[r2SCAN+rVV10] Ba8PN2 [No. 12]: 11 component of the elastic stiffness tensor in Voigt notation = 11.8 GPa, 12 component of the elastic stiffness tensor in Voigt notation = 7.7 GPa, 13 component of the elastic stiffness tensor in Voigt notation = 5.1 GPa, 22 component of the elastic stiffness tensor in Voigt notation = 9.8 GPa, 23 component of the elastic stiffness tensor in Voigt notation = 5.2 GPa, 33 component of the elastic stiffness tensor in Voigt notation = 10.5 GPa
[r2SCAN+rVV10] C2H3CuN4S [No. 14]: 11 component of the elastic stiffness tensor in Voigt notation = 52.9 GPa, 12 component of the elastic stiffness tensor in Voigt notation = 19.4 GPa, 13 component of the elastic stiffness tensor in Voigt notation = 27.0 GPa, 22 component of the elastic stiffness tensor in Voigt notation = 35.6 GPa, 23 component of the elastic stiffness tensor in Voigt notation = 19.1 GPa, 33 component of the elastic stiffness tensor in Voigt notation = 44.3 GPa
[r2SCAN] SrY2Sn9 [P4/mmm]: 11 component of the elastic stiffness tensor in Voigt notation = 72.2 GPa, 12 component of the elastic stiffness tensor in Voigt notation = 47.5 GPa, 13 component of the elastic stiffness tensor in Voigt notation = 46.6 GPa, 33 component of the elastic stiffness tensor in Voigt notation = 77.8 GPa, 44 component of the elastic stiffness tensor in Voigt notation = 31.4 GPa, 66 component of the elastic stiffness tensor in Voigt notation = 25.7 GPa
[r2SCAN+rVV10] BaAu2F12 [P1]: 44 component of the elastic stiffness tensor in Voigt notation = 5.7 GPa, 55 component of the elastic stiffness tensor in Voigt notation = 7.1 GPa, 66 component of the elastic stiffness tensor in Voigt notation = 9.7 GPa, 14 component of the elastic stiffness tensor in Voigt notation = 0.4 GPa, 15 component of the elastic stiffness tensor in Voigt notation = 0.2 GPa, 16 component of the elastic stiffness tensor in Voigt notation = 0.3 GPa